DFT results

GFN1-xTB (tight binding) predicts that SnGeSi14C4 (space group Pm) (remark: doubtful: this method may have relaxed the cell to another structure than the given one) has an average volume per atom of 18.1 Å3/atom.

PBEsol gives the (110) surface of WCrB2 (space group I41md) (5.3 Å film) a density of states N(E) averaged over approximately E_F ± 0.4 eV of 0.621 states/eV per atom.

HISS+SOC predicts that the (001) surface of SrPo (space group Fm-3m) (13.5 Å film) has a valence band maximum below the vacuum level of 4.22 eV.

r2SCAN+D3(BJ) predicts that Sb2Te2Se (space group Cm) has an average distance from Te to its 3 nearest neighbors of 3.012 angstrom and an average distance from Se to its 3 nearest neighbors of 2.918 angstrom.

HSE06 predicts that LiH3Si2O6 (space group Fdd2) has a calculated bandgap energy of 7.21 eV.

MACE-MPA-0 (machine-learned potential) predicts that NbNi2Te2Se (space group P21/m) (remark: doubtful: it includes the strain energy of another functional's geometry) has a formation energy of -0.41 eV/atom.

mBEEF predicts that a substitutional As impurity at the Ge site in cubic antiperovskite Ca3GeO (space group Pm-3m) (1 in 8) (remark: doubtful: it includes the strain energy of another functional's geometry) has a substitutional energy of -0.69 eV.

r2SCAN predicts that CaMnFeSi2 (space group I-4m2) has an average volume per atom of 15.8 Å3/atom.